Formula, Symmetry, System, Theory, Density of electronic states g(E) within roughly 0.2 eV on either side of the Fermi level [states/eV per atom], Fermi-surface average of vF [10⁵ m/s], Energy relative to the unstrained structure [meV/atom], Tangential stress [GPa]
B2 RuAl, Pm-3m, +3% shear strain between [001] and [110], optB88-vdW, 0.813, 5.441, 4.399, 3.444